Computed values

| compound | symmetry | case | functional | remark | result |
|---|---|---|---|---|---|
| Y5Te4Se4 | P2/m | - | r2SCAN+rVV10 | - | shear modulus 12 GPa; Young's modulus 32 GPa |
| Ga2Ti3N2 | P-3m1 | spin polarisation off | r²SCAN | - | formation energy -1.29 eV/atom |
| AlAuPt2(102) surface | P4/mmm | - | r²SCAN | - | surface energy 1.43 J/m2 |
| Sn9Cd11Li18SbHS39 | P1 | - | HSE06 | - | calculated band gap 2.64 eV |
| Ta3GaAg3KO12(001) surface | P21/m | - | PBEsol | - | surface energy 0.63 J/m2 |
| AlW2GeSi2 | Aem2 | - | r²SCAN | - | bulk modulus 206 GPa |
| Na3Ba2Ir6B6 | I4/mmm | - | r2SCAN+rVV10 | - | net magnetic moment 0.00 μB/atom |
| MgGeSb2 | I-42d | - | HSEsol | - | formation energy -0.11 eV/atom |
| pyrochlore Mn2Y2O7(211) surface | - | - | r²SCAN | - | ionization energy 5.10 eV |
| Nb3Pb2AgO10 | Imm2 | - | HSEsol | - | volume 13.6 Å³/atom |
| PtBa2Se | R-3m | - | r²SCAN | - | net magnetic moment 0.00 μB/atom |
| PaNa2Br6 | Pnnm | - | r2SCAN+rVV10 | the magnetic order is undecided | net magnetic moment 0.11 μB/atom |